| compound | symmetry | method | min. optical phonon freq. at Γ (imag. as negative) [cm⁻¹] |
|---|---|---|---|
| Zr2V3Pt | P63/mmc | MACE-MPA-0 (machine-learned potential) | 61.37 |
| In4GaAs4Sb | Imm2 | PBEsol | 33.10 |